a shorted capacitor of polar (Pca21) Hf0.5Zr0.5O2 (111) between Ir(111) electrodes, 6 cation planes thick, ordered alloy, fcc Ir strained to fit the film, abrupt single-domain model, polarization counted from cubic fluorite, with 1/2 H added for each outermost cation at its top interface, polarized toward the top interface
functional: PBEsol on r2SCAN+rVV10 geometries
remark: not checked against measurements
n-type Schottky barrier shift at the top interface with respect to the stoichiometric case: -0.25 eV

short-circuited Rh(111)/Hf0.5Zr0.5O2(111)/Rh(111) capacitor with the film in the ferroelectric Pca2_1 phase, 6 cation planes thick, ordered alloy, fcc Rh strained to fit the film, abrupt single-domain model, polarization counted from cubic fluorite, with 1 O removed for each outermost cation at its top interface, polarized toward the top interface
functional: LDA on r2SCAN+rVV10 geometries
remark: not checked against measurements
n-type Schottky barrier shift at the top interface with respect to the stoichiometric case: -0.71 eV

short-circuited TiN(111)/Al0.67Sc0.33N(0001)/TiN(111) capacitor with a wurtzite film and Ti-terminated electrodes, 8 cation planes thick, ordered alloy with zigzag chains of the rarer cation, rock-salt TiN strained to fit the film, single domain, with 1/3 O added for each outermost cation at its top interface, polarized away from the top interface
functional: TASK on r2SCAN+rVV10 geometries
remark: not checked against measurements; the electrode is strained by up to 5.6%; an interface reacted; sensitive to spin; carriers spilled into the film in r2SCAN+rVV10, so barriers and fields reflect a pinned band edge, not the interface
n-type Schottky barrier shift at the top interface with respect to the stoichiometric case: -1.08 eV

ferroelectric Pca2_1 Hf0.5Zr0.5O2(001) film sandwiched between Ta-terminated TaN(111) electrodes under short-circuit conditions, 8 cation planes, ordered alloy model, TaN in the rock-salt structure strained to fit the film, abrupt interfaces with a single polar domain, P counted from cubic fluorite, 1/2 O taken out for each outermost cation at the top interface, polarized toward the top interface
functional: r2SCAN+rVV10
remark: not checked against measurements; an electrode reconstructed; an electrode reconstructed in the reference capacitor
n-type Schottky barrier shift at the top interface with respect to the stoichiometric case: -1.29 eV

wurtzite Al0.67Sc0.33N(0001) capacitor with short-circuited Pt(111) electrodes, 8 cation planes thick, ordered alloy with zigzag chains of the rarer cation, fcc Pt strained to fit the film, single domain, with In in place of all the outermost cations at its top interface, polarized toward the top interface
functional: r2SCAN+rVV10
remark: not checked against measurements; a band edge is near the Fermi level in r2SCAN+rVV10, so carriers may spill into the film
n-type Schottky barrier shift at the top interface with respect to the stoichiometric case: 1.14 eV

ferroelectric Pca2_1 HfO2(001) film sandwiched between Ti-terminated TiN(111) electrodes under short-circuit conditions, 8 cation planes thick, rock-salt TiN strained to fit the film, abrupt single-domain model, polarization counted from cubic fluorite, with 1/2 O removed for each outermost cation at its top interface, polarized toward the top interface
functional: TASK on r2SCAN+rVV10 geometries
remark: not checked against measurements; electrons in the film probably pin an interface's barrier
n-type Schottky barrier shift at the top interface with respect to the stoichiometric case: -1.24 eV

short-circuited Pt(001)/PbTiO3(001)/Pt(001) capacitor with a tetragonal P4mm film, 17 cation planes thick, ending in TiO2, fcc Pt strained to fit the film, abrupt single-domain model, with Al in place of all the outermost cations at its top interface, polarized toward the top interface, reached by spontaneous reversal from the opposite polarity
functional: r2SCAN+rVV10
remark: not checked against measurements; carriers spilled into the film in r2SCAN+rVV10, so barriers and fields reflect a pinned band edge, not the interface
shift of the top interface's electron barrier from the stoichiometric interface's (with the stoichiometric capacitor polarized the opposite way): -0.91 eV

short-circuited Pt(111)/Hf0.5Zr0.5O2(111)/Pt(111) capacitor with the film in the ferroelectric Pca2_1 phase, 6 cation planes thick, ordered alloy, fcc Pt strained to fit the film, abrupt single-domain model, polarization counted from cubic fluorite, with Nb in place of all the outermost cations and 1/2 O added for each outermost cation at its top interface, polarized away from the top interface
functional: r2SCAN+rVV10
remark: not checked against measurements; an electrode reconstructed; an electrode reconstructed in the reference capacitor
n-type Schottky barrier shift at the top interface with respect to the stoichiometric case: -0.48 eV